{"compound": "hexagonal Mn3Ir", "space_group": "P6_3/mmc", "method": "r2SCAN meta-GGA", "formation enthalpy [eV/atom]": -0.3}
{"compound": "Mn2Fe3Pb", "space_group": "I41/amd", "method": "r2SCAN meta-GGA", "formation enthalpy [eV/atom]": 0.3}
{"compound": "FeCo4Al3", "space_group": "Im-3m", "method": "r2SCAN meta-GGA", "formation enthalpy [eV/atom]": -0.4}
{"compound": "monoclinic CaGd2Te4", "space_group": "C2/m", "method": "r2SCAN meta-GGA", "formation enthalpy [eV/atom]": -1.7}
{"compound": "ilmenite NaBiO3", "space_group": "R-3", "method": "HSE06+D3", "formation enthalpy [eV/atom]": -1.2}
{"compound": "Nd5V2O12", "space_group": "C2/m", "method": "r2SCAN meta-GGA", "formation enthalpy [eV/atom]": -3.4}
{"compound": "monoclinic CuGaSeS", "space_group": "Cc", "method": "r2SCAN+rVV10", "formation enthalpy [eV/atom]": -0.6}
{"compound": "chalcopyrite magnesium germanium phosphide", "method": "HSEsol", "formation enthalpy [eV/atom]": -0.4}
{"compound": "tetragonal In2GeS", "space_group": "I-42d", "method": "r2SCAN meta-GGA", "formation enthalpy [eV/atom]": -0.3}
{"compound": "TlICl4", "space_group": "I4/mcm", "method": "r2SCAN meta-GGA", "formation enthalpy [eV/atom]": -0.6}
{"compound": "tetragonal Ag4O3", "space_group": "I4_1/amd", "method": "r2SCAN meta-GGA", "formation enthalpy [eV/atom]": -0.1}
{"compound": "BiSc3O7", "space_group": "Cmcm", "method": "HSE06 hybrid DFT", "formation enthalpy [eV/atom]": -2.6}
{"compound": "CeCo9Ge4", "space_group": "I4/mcm", "method": "r2SCAN meta-GGA", "formation enthalpy [eV/atom]": -0.2}
{"compound": "orthorhombic CdAsP", "space_group": "Pna2_1", "method": "r2SCAN meta-GGA", "formation enthalpy [eV/atom]": -0.1}
{"compound": "rhombohedral RbHfSe2", "space_group": "R-3m", "system": "no spin", "method": "r2SCAN+rVV10", "formation enthalpy [eV/atom]": -1.5}
{"compound": "InWO4", "space_group": "P2/c", "method": "r2SCAN meta-GGA", "formation enthalpy [eV/atom]": -2.0}